LaYAl2O6 in I-42m (-2% biaxial strain in the (001) plane) was studied in DFT-PBEsol, where its computed smallest direct gap equals 3.293 eV. Ga2PAs in Cm (biaxially strained by -2% in the (100) plane) was studied in DFT-r2SCAN, where its mean electron effective mass equals 0.36 m_e. Mo3NbS8 in P-6m2 was studied in r²SCAN+D3(BJ), where its formation energy equals -1.09 eV/atom. InGa2P3 in C2221 (on the lattice of InGa2As3) was studied in DFT-PBEsol, where its mean electron effective mass equals 0.04 m_e. WMo2GeSi5 in Cm (ε = -3.6% along [010], all other strain components zero) was studied in DFT-PBEsol, where its computed band gap equals 0.00 eV. Within DFT-r2SCAN, BaCaMgTeO6 in F-43m is found to have a formation energy of -2.50 eV/atom. A two-dimensional crystal of CaHBr was studied in DFT-PBEsol, where its electron affinity equals 2.69 eV. Within HSE06@PBE, K6ZnS4 in P63mc is found to have a computed smallest direct gap of 3.049 eV.